Computed values

r2SCAN predicts that B on the Si site at the Σ11 (113)[1-10] symmetric tilt grain boundary in fluorite NiSi<sub>2</sub> (substitutional at a Si site 1.1 Å from the GB plane, one solute per 0.72 nm²) (remark: not checked against measurements; the solute relaxes over 1 Å off that site) has a bulk-to-segregation-site energy difference for the solute, substitutional in bulk NiSi<sub>2</sub> as reference (negative = exothermic segregation) of -0.33 eV.
r2SCAN gives B substituting for Si at the coincidence interface of Si-terminated NiSi2(111) with Ti-terminated TiN(111) (substitutional at the Si site under greatest compression, 0.88 nm² per solute, 7:12 supercell matching, rotation 10.9°, in-plane strain in TiN of -2.8% and -2.8%) (remark: not checked against measurements; an idealized interface, with no sites tried inside the TiN) a bulk-to-segregation-site energy difference for the solute, substitutional in bulk NiSi<sub>2</sub> as reference (negative = exothermic segregation) of -0.01 eV.